Task: estimate the RPBE//r2SCAN+rVV10 result for the reaction Si* + 2 Ga(CH3)3(g) → [2 Ga in Si's place, with 2 CH3 adsorbed]* + Si(CH3)4(g) at a top Si atom (originally bonded to 4 O) on a-SiO2 carrying 1.4 free OH nm⁻² (cell area 1.45 nm²) (remark: not checked against measurements; a state may be metastable; another Si also takes a fifth neighbour, which the equation doesn't show; one patch of a glass that a learned potential made; the site is in a strained three-membered ring; the surface is metastable, as it has a lower form).
Answer: reaction energy ΔE of the surface conversion -0.45 eV

Task: estimate the r2SCAN+rVV10 result for the reaction Ni* + B(CH3)3(g) → [1 B in Ni's place, with 1 CH3 adsorbed]* + Ni(CH3)2(g) at a top Ni atom (originally bonded to 5 O) on clean NiO(100) slab (cell area 1.38 nm²) (remark: not checked against measurements; another spin state is close in energy).
Answer: reaction energy ΔE of the surface conversion 2.49 eV